Simulation summary

DFT (r2SCAN) predicts that ScMgSn [P63/mmc] has a quadrupole coupling size (Mg) of 5.87 MHz, a highest NQR line (Mg) of 1.76 MHz, a field gradient Vzz (Sn) of 2.85 ×10²¹ V/m² and a field gradient's asymmetry (Sn) of 0.00. DFT (r2SCAN) predicts that MoPd₂Au₂ [P-3m1] has a shear modulus of 27.6 GPa, a Young's modulus of 78.7 GPa, a Poisson ratio of 0.43, a density of 14.5 g/cm³, a hydrostatic bulk modulus of 172 GPa and a universal anisotropy index of 2.3. DFT (r2SCAN) gives Ca2Au3AlGe4 [P-4m2] a wavelength (dip in reflectance) of 510 nm and a reflectance (dip in reflectance) of 46 %. DFT (r2SCAN) gives TaNbAuZn [Cmm2] a unscreened plasma energy of free electrons of 5.15 eV, a least unscreened plasma energy over polarisations of 4.33 eV, a lowest plasmon of 16.81 eV, a plasmonic quality −ε1/ε2 at 633 nm of 0.25, a sunlight absorbed by an opaque piece of 36 % and a daylight through a 10 nm film of 22 %.